DFT results

hybrid DFT (HSE06) run on N4 Ta2 Ti1 W1 (P3m1), Sb atom occupying a Ta lattice site (site 2 of 2), dopant: Sb, 12.5% finished: near-Fermi-level density of states (DOS, window half-width ≈ 0.4 eV) = 0.148 states/eV per atom
GAM run on Mg3PtGa3Ge2 (P-62m) finished: near-Fermi-level density of states (DOS, window half-width ≈ 0.4 eV) = 0.297 states/eV per atom